Calculations on an O atom (bonded to 2 Ga and 1 Zn; 2.57 Å from the defect) at an O vacancy holding two H (charge 0; as two H on metals; the missing O was bonded to 1 In, 1 Ga and 1 Zn; nearest metals Zn at 2.6 Å, In at 2.6 Å, Ga at 2.7 Å, Zn at 2.9 Å and Zn at 3.2 Å) in amorphous InGaZnO4 of low density (5.53 g/cm³) with DFT-r2SCAN (remark: not checked against measurements; a learned potential made the glass; with the core hole its sign may differ) yield an initial-state oxygen 1s core-electron binding energy minus its mean value in the film without defects of 1.08 eV and a defect-induced initial-state shift in the O 1s binding energy of the same atom of 0.55 eV.